Simulation summary

crystal	case	functional	remark	result
P21/c monoclinic phase of Hf0.5Zr0.5O2 with Y dopants at 6.25% of cation sites and charge-neutralizing O vacancies at 1.56% of sites	zero external stress, random alloy modelled by one Hf15Zr15Y2O63 SQS	r2SCAN+rVV10	-	one third of the trace of the static dielectric tensor at fixed strain 18.1; lowest principal clamped static permittivity ε^S 15.4; intermediate principal value of the clamped static dielectric tensor 18.7; highest principal static relative permittivity at constant strain 20.2
P21/c monoclinic phase of Hf0.5Zr0.5O2 with Ga dopants at 6.25% of cation sites and charge-neutralizing O vacancies at 1.56% of sites	epitaxially strained to the (111) plane of the polar phase at +3% biaxial strain, in its own lowest-energy orientation, single Hf15Zr15Ga2O63 SQS	r2SCAN	not checked against measurements	one third of the trace of the static dielectric tensor at fixed strain 21.2; clamped out-of-plane static dielectric constant, long axis tilted ~55° and 2-fold axis ~55° from the film normal, the normal lying within the obtuse angle 20.4; mean high-frequency relative permittivity 4.76; lowest principal clamped static permittivity ε^S 18.0; intermediate principal value of the clamped static dielectric tensor 20.7; highest principal static relative permittivity at constant strain 25.1
Ge-doped monoclinic ZrO2 (P21/c, 12.5% of cation sites) with the dopants successively filling adjacent cation planes perpendicular to the a axis of the polar phase	Zr28Ge4O64 supercell, cell shape and volume relaxed to zero stress	HSE06	-	one third of the trace of the static dielectric tensor at fixed strain 19.8; lowest principal clamped static permittivity ε^S 16.7; intermediate principal value of the clamped static dielectric tensor 20.5; highest principal static relative permittivity at constant strain 22.1
perovskite SrTiO3 supercell of 8 formula units with 1 Sr replaced by La and another 1 by Na	lowest arrangement found, stress-free, space group P-4m2, pseudocubic axes a ≤ b ≤ c, single domain at 0 K and fixed strain	LDA	the same calculation in r2SCAN+rVV10 missed its lab check; functionals disagree over twofold along one direction; functionals disagree on whether it's polar; omits the quantum motion that keeps real SrTiO3 non-polar	average static dielectric constant 459; static dielectric constant along a 550; zero-frequency dielectric constant for E ∥ b 550; static εr along c 283
P21/c monoclinic phase of HfO2 with Zn dopants at 9.38% of cation sites and charge-neutralizing O vacancies at 4.69% of sites	zero external stress, random alloy modelled by one Hf29Zn3O61 SQS	LDA	-	one third of the trace of the static dielectric tensor at fixed strain 17.0; lowest principal clamped static permittivity ε^S 15.0; intermediate principal value of the clamped static dielectric tensor 18.0; highest principal static relative permittivity at constant strain 18.2
tetragonal P42/nmc HfO2	pinned to the (101) surface mesh of the polar phase at +2% biaxial strain, own lowest-energy film orientation	LDA	the same calculation in r2SCAN+rVV10 missed its lab check; the tetragonal cell is distorted, and is tetragonal only on average	one third of the trace of the static dielectric tensor at fixed strain 33.2; static relative permittivity perpendicular to the film plane, strain held fixed, 4-fold axis inclined about 45° to the normal 27.7; lowest principal clamped static permittivity ε^S 19.0; intermediate principal value of the clamped static dielectric tensor 37.6; highest principal static relative permittivity at constant strain 42.8
polar orthorhombic Hf0.75Zr0.25O2 (S.G. 29, Pca21), 1.56% O site vacancies, uncompensated	zero external stress, random alloy modelled by one Hf24Zr8O63 SQS	r2SCAN	not checked against measurements	one third of the trace of the static dielectric tensor at fixed strain 22.6; mean high-frequency relative permittivity 4.97; clamped static relative permittivity along a (long axis) 19.9; ε22^S (static) 24.6; static relative permittivity εr along the polar c-axis at constant strain 23.4
monoclinic (P21/c) ZrO2 with Mg on 3.12% of the cation sites and compensating vacancies on 1.56% of the O sites	clamped to the polar phase's (111) plane at 0% biaxial strain, in its own lowest orientation, one quasi-random Zr31MgO63 cell	PBEsol	not checked against measurements; the monoclinic phase is strongly distorted	one third of the trace of the static dielectric tensor at fixed strain 26.6; static out-of-plane κ at fixed strain, long axis ≈55° and twofold axis ≈55° from the film normal, normal within its acute angle 24.1; mean high-frequency relative permittivity 5.22; lowest principal clamped static permittivity ε^S 18.2; intermediate principal value of the clamped static dielectric tensor 25.3; highest principal static relative permittivity at constant strain 36.4
superlattice built from repeated rutile TiO2/SiO2 (101) bilayers	1 and 3 cation planes in turn, stress-free, space group P21, the ideal rutile cell's axes, single domain at 0 K and fixed strain	PBEsol	the same calculation in r2SCAN+rVV10 missed its lab check; functionals disagree on how polar it is; the cell is polar, so this may be a frozen ferroelectric's response; undoped rutile TiO2 comes out much too soft	average static dielectric constant 35.5; static εr normal to the layers 16.7; static dielectric constant along a 41.9; zero-frequency dielectric constant for E ∥ b 46.6; static εr along c 17.9
B1 MgO	(111) film at 0% biaxial strain, space group Fm-3m, pseudocubic axes a ≤ b ≤ c, single domain at 0 K and fixed strain	PBEsol	not checked against measurements; r2SCAN+rVV10 misses the rise in permittivity seen in real (Be,Mg)O films	average static dielectric constant 10.1; static dielectric constant perpendicular to the film 10.1; static dielectric constant along a 10.1; zero-frequency dielectric constant for E ∥ b 10.1; static εr along c 10.1
Er-doped rutile TiO2 with 1 Er replacing Ti and 1 interstitial H per 8 formula units	most stable configuration found, fully relaxed cell, P1 symmetry, parent rutile axes a ≤ b, monodomain response at 0 K and fixed strain	LDA	the same calculation in r2SCAN+rVV10 missed its lab check; undoped rutile TiO2 comes out much too soft	average static dielectric constant 69.8; static dielectric constant along a 62.1; zero-frequency dielectric constant for E ∥ b 69.1; static εr along c 78.2
polar orthorhombic (Pca21) ZrO2 with Ba on 6.25% of the cation sites and compensating vacancies on 3.12% of the O sites	(111) film at +2% biaxial strain, one quasi-random Zr30Ba2O62 cell	r2SCAN+rVV10	not checked against measurements; the polar phase is strongly distorted	one third of the trace of the static dielectric tensor at fixed strain 37.5; film k value (static, out-of-plane, fixed strain) 38.0; mean high-frequency relative permittivity 4.96; clamped static relative permittivity along a (long axis) 24.2; ε22^S (static) 32.6; static relative permittivity εr along the polar c-axis at constant strain 55.8
monoclinic (P21/c) Hf0.5Zr0.5O2	clamped to the polar phase's (001) plane at -3% biaxial strain, in its own lowest orientation, one quasi-random Hf16Zr16O64 cell	LDA	not checked against measurements	one third of the trace of the static dielectric tensor at fixed strain 17.4; static εzz at fixed strain, z along the film normal, the long axis along z and the twofold axis normal to z 14.9; mean high-frequency relative permittivity 5.20; lowest principal clamped static permittivity ε^S 14.7; intermediate principal value of the clamped static dielectric tensor 18.1; highest principal static relative permittivity at constant strain 19.4
Si-doped monoclinic Hf0.5Zr0.5O2 (P21/c) with 6.25% of cation sites substituted	epitaxially strained to the (111) plane of the polar phase at -2% biaxial strain, in its own lowest-energy orientation, single Hf15Zr15Si2O64 SQS	r2SCAN	not checked against measurements; the monoclinic phase is strongly distorted	one third of the trace of the static dielectric tensor at fixed strain 22.0; static out-of-plane κ at fixed strain, long axis ≈55° and twofold axis ≈55° from the film normal, normal within its acute angle 20.3; mean high-frequency relative permittivity 4.62; lowest principal clamped static permittivity ε^S 16.0; intermediate principal value of the clamped static dielectric tensor 21.9; highest principal static relative permittivity at constant strain 28.2
La,Ti-codoped polar orthorhombic (Pca2_1) Hf0.5Zr0.5O2 with La on 6.25% and Ti on 3.12% of the cation sites and compensating vacancies on 1.56% of the O sites	zero external stress, random alloy modelled by one Zr15Hf14La2TiO63 SQS	HSE06	-	one third of the trace of the static dielectric tensor at fixed strain 25.1; clamped static relative permittivity along a (long axis) 21.6; ε22^S (static) 26.2; static relative permittivity εr along the polar c-axis at constant strain 27.5
monoclinic HfO2 (P21/c) with uncompensated O vacancies on 1.56% of O sites	Hf32O63 supercell, cell shape and volume relaxed to zero stress	LDA	not checked against measurements	one third of the trace of the static dielectric tensor at fixed strain 17.6; mean high-frequency relative permittivity 5.17; lowest principal clamped static permittivity ε^S 14.2; intermediate principal value of the clamped static dielectric tensor 18.2; highest principal static relative permittivity at constant strain 20.3